surface-hydroxylated bixbyite-structured In₂O₃(111) bearing 3.4 bridge-bonded OH per nm², surface In atom (bonded to 5 O; 1.5 Å below the adsorbate-free surface's top heavy atom) beside the adsorbed product of the step O-InMe2* + H2O2 → O-InMe(OMe)* + H2O (earlier: InMe3 binds at O-H and loses Me as CH4), adsorbate coverage of 0.56 per nm²; r2SCAN+rVV10 (remark: the product may have lower forms); d_min(In–O) 2.09 Å; longest In–O bond length 2.28 Å